Computed values

With r2SCAN+rVV10, we obtain for caesium hexachloroosmate(IV) [No. 225] a computed E<sub>gap</sub> of 0.4 eV.
With r2SCAN+rVV10, we obtain for AuFRb<sub>2</sub> [No. 62] a computed E<sub>gap</sub> of 2.9 eV.
With HSE, we obtain for Np<sub>3</sub>O<sub>12</sub>PaRb<sub>4</sub> [No. 12] a computed E<sub>gap</sub> of 3.0 eV.
Calculations on AlCOTm [No. 186] with HSE (remark: 4f levels left out) yield a computed E<sub>gap</sub> of 2.3 eV.
With HSE, we obtain for O<sub>8</sub>P<sub>2</sub>TiV [No. 1] a computed E<sub>gap</sub> of 1.7 eV.
Calculations on FeGeSc<sub>2</sub>Si [No. 12] with HSE yield a computed E<sub>gap</sub> of 0.0 eV.
With r2SCAN+rVV10, we obtain for LiCmPo<sub>2</sub> [No. 166] a computed E<sub>gap</sub> of 1.1 eV.
Calculations on AgPd<sub>9</sub>Pt<sub>2</sub> [No. 123] with r²SCAN yield a computed E<sub>gap</sub> of 0.0 eV.
Calculations on MgVSn4 [I4/mcm] with r²SCAN yield a computed E<sub>gap</sub> of 0.0 eV.
Calculations on FeMnO<sub>8</sub>P<sub>2</sub> [No. 31] with r2SCAN+U yield a computed E<sub>gap</sub> of 1.6 eV.
Calculations on Bi<sub>3</sub>GaO<sub>6</sub> [No. 14] with HSE yield a computed E<sub>gap</sub> of 3.1 eV.
With HSE, we obtain for Br<sub>8</sub>Ca<sub>3</sub>K<sub>2</sub> [No. 12] a computed E<sub>gap</sub> of 5.8 eV.